First-principles data

| formula | theory | remark | result |
|---|---|---|---|
| oxygen on Mo_ML/W(110) exposed to 30 L O₂ at 200 K | kinetic Monte Carlo on BEEF-vdW (Quantum ESPRESSO) | - | oxygen coverage 0.99 ML |
| Σ3(111) grain boundary of molybdenum with solute S in interstice 1 | LDA (CP2K, on a learned potential's structure, grid ry: 600, mesh ang: 28, transmission mesh ang: 130) | - | specific resistance 1.065 fΩ m² |
| Al-doped a-Ti₀.₃₃(Si,Ge)0.67/Si₀.₅Ge₀.₅ contact sample 3 (dopant on Si site 1, plane 1, coordination: 1 Ge + 3 Si) | r2SCAN meta-GGA | - | volume added by the dopant 1.53 Å³; energy left once the dopant is taken out 0.00076 eV; volume change left once the dopant is taken out, in size 0.32 Å³ |
| O₂/W(110) system without coadsorbates | the mean of r2SCAN and BEEF-vdW | - | O2 dissociation barrier 0.00 eV; O2 dissociative adsorption energy -8.16 eV; work function before O2 arrives 4.94 eV |
| sample 22 of the contact of amorphous Ti₀.₅₀Si₀.₅₀ on silicon with Si replaced by B at plane 4, site 2 (4 Si neighbours) | r2SCAN meta-GGA | - | volume added by the dopant -10.8 Å³; energy left once the dopant is taken out 0.00081 eV; volume change left once the dopant is taken out, in size 0.11 Å³ |
| H₃Si-NH₂ bond activation by insertion of CF(OH) | ωB97M-V (PySCF, def2-TZVPD, basis: def2-QZVPPD) | - | binding energy of the complex -62.60 kJ/mol |
| B diffusing along the Si²⁺-O-Si²⁺ bridge (site 23, bond angle 148°) in model A of the Si(001)/SiO₂ interface strained by -1.2% | HSE06 hybrid DFT | - | energy change in the hop -0.710 eV |
| H₃Si-OH bond activation by insertion of InH | CCSD(T) (PySCF, basis: cc-pV(T+d)Z) | - | binding energy of the complex 17.31 kJ/mol |
| single arsenic atom migrating along the O–Si⁴⁺–O linkage around site 14 (Si–O–Si angles 139° and 118°) at the model A Si(111)–SiO₂ interface subjected to -0.1% strain | r2SCAN (CP2K, on a learned potential's structure, spin orbit: False) | - | formation energy relative to the atom in crystalline Si 5.93 eV |
| O₂ on a Co monolayer on Ni(111) with 1/2 ML of preadsorbed O | the mean of r2SCAN and BEEF-vdW | - | O2 dissociation barrier 0.15 eV; O2 dissociative adsorption energy -2.03 eV; work function before O2 arrives 6.49 eV |
| substitutional As on Si site 1 (4 Ti and 1 Si neighbors) in the film of the amorphous Ti₀.₅₀Si₀.₅₀/Si contact (sample 1) | a tunnelling model on HSE06 + spin-orbit coupling | - | log10 of the contact resistivity in Ω cm² -9.25 |
| O₂ on Mo(110) with 3/8 ML of preadsorbed O away from the pair | HSE06 (VASP) | - | O2 dissociation barrier 0.12 eV; O2 dissociative adsorption energy -6.69 eV; work function before O2 arrives 5.12 eV |
| oxygen migration along the Si⁰–Si³⁺–O pathway in model E of the interface between (111) silicon and SiO₂ (entry 50, with Si–Si distance 2.34 Å and Si–O–Si angle 136°) | HSE06 (VASP, on relaxed structures, arrangements: 3) | - | formation energy relative to the atom in crystalline Si -0.77 eV |
| Ga moving along the O-Si⁴⁺-O linkage at the boundary of SiO₂ with (110)-oriented silicon (structure E, system charge +1, around site 18, 146° and 124° Si-O-Si bridges) | HSE06 (VASP, on relaxed structures) | - | formation energy relative to the atom in crystalline Si and a host with the same charge 2.33 eV |
| O hopping along Si³⁺-AlH(for O)-Ge(for Si⁴⁺) at a Si(110)/SiO2 interface, model C (across 12: Si-O-Si 136°) | PET-MAD (a learned potential) | - | energy change in the hop -0.520 eV |
| Σ3(111) GB in Mo with O segregated to the large-volume substitutional site in a 2-fold supercell | r2SCAN (our DFT code, on a learned potential's structure, mesh ang: 32) | - | segregation energy per defect -2.08 eV; boundary energy 1.11 J/m² |
| W Σ19(116) GB with Cl_W at the loose site | r2SCAN (our DFT code, on a learned potential's structure, mesh ang: 24, spin orbit: True) | - | segregation energy per defect -3.32 eV |
| Σ27(115) grain boundary in Cu with substitutional S at the tight site | r2SCAN (VASP, on a learned potential's structure, cutoff ev: 450, mesh ang: 32) | - | segregation energy per defect -0.5 eV |
| Sb for Si in plane 2 (site 1, with 4 Si as neighbours) at a contact of amorphous Pt0.50Si0.50 on Si, sample 1 | r2SCAN (VASP, unrelaxed, k points: 2, spin orbit: False) | - | segregation energy from the bulk -0.65 eV; shift of the electron barrier -0.565 eV |
| sulfur diffusion via the Si⁰–Si²⁺–O pathway at the SiO₂/Si(110) interface (model C, entry 10, d(Si–Si) = 2.40 Å, ∠Si–O–Si = 135°) | HSE06 hybrid DFT | - | formation energy relative to the atom in crystalline Si -1.26 eV; energy change in the hop 1.70 eV; migration barrier 2.78 eV |
| Sb for Si in plane 4 (site 3, with 4 Si as neighbours) at a contact of amorphous Ti0.50Si0.50 on Si, sample 7 | r2SCAN meta-GGA | - | volume added by the dopant 7.34 Å³; energy left once the dopant is taken out 0.0021 eV; volume change left once the dopant is taken out, in size 0.012 Å³ |
| W Σ3(112) grain boundary with C at interstitial site 1 (2-fold supercell) | r2SCAN meta-GGA | - | segregation energy per defect -1.82 eV; boundary energy -0.34 J/m²; excess volume 0.299 Å; specific resistance 1.065 fΩ m² |
| O/Ru/Rh/Ru(0001) at +2% strain | PET-MAD (a learned potential) | - | O adsorption energy at 1/4 ML -4.09 eV; O adsorption energy from 1/4 to 1/2 ML -3.55 eV; O adsorption energy from 1/2 to 1 ML -2.76 eV; upright O vibration at 1/4 ML 508 cm⁻¹ |
| H₃Si-SiH₂OH bond activation by insertion of AlCl | MP2 (PySCF) | - | reaction energy -62.32 kJ/mol |
| N jump along C–O–Si(IV) (substitutional C at one Si(IV) site) in amorphous SiO₂ model A (across 2: Si–O–Si = 123°) | r2SCAN (VASP, on a learned potential's structure, cutoff ev: 700) | - | formation energy relative to the atom in crystalline Si 1.67 eV |
| sample 14 of the contact of amorphous Ti₀.₅₀Si₀.₅₀ on silicon with Si replaced by Al at plane 3, site 1 (4 Si neighbours) | HSE06 + spin-orbit coupling | the film changed | segregation energy from the bulk -1.52 eV; shift of the electron barrier 0.449 eV |
| Rh Σ7(123) GB with interstitials H (site 1) and P (site 3) plus substitutional solutes H (expanded site) and S (compressed site) | r2SCAN (VASP, on a learned potential's structure, cutoff ev: 450, mesh ang: 32, semicore: True) | - | segregation energy per defect -0.79 eV |
| sample 4 of the contact of amorphous Ni₀.₅₀Si₀.₅₀ on silicon with Si replaced by Sn at plane 3, site 3 (4 Si neighbours) | r2SCAN (VASP, relaxed, cells: 2, spin orbit: False) | - | segregation energy from the bulk -0.12 eV; shift of the electron barrier -0.026 eV; volume added by the dopant 7.05 Å³ |
| Σ13(320) grain boundary in Rh with S in hole 1 and P for its roomy atom and P for its tight atom | r2SCAN meta-GGA | - | segregation energy per defect -1.42 eV; boundary energy -1.05 J/m²; excess volume 1.75 Å |
| Si(III)–GeH₂–Si(IV) migration path of O at the Si(111)–SiO₂ boundary (structure A, bridging O replaced by GeH₂, across site 22, Si–O–Si = 141°, +2.0% strain) | HSE06 (VASP, on relaxed structures, arrangements: 3, force limit: 0.015) | - | energy change in the hop -0.180 eV |
| O₂ on Ru(0001) with 3/4 ML O* | BEEF-vdW (VASP, free layers: 2, k points: 12, layers: 4) | - | O2 dissociation barrier 0.43 eV; O2 dissociative adsorption energy -2.62 eV; work function before O2 arrives 6.69 eV |
| In for Si in plane 2 (site 1, with 4 Si as neighbours) at a contact of amorphous Ti0.33Si0.67 on Si, sample 2 | HSE06 + spin-orbit coupling | - | segregation energy from the bulk -0.63 eV; shift of the electron barrier 0.037 eV |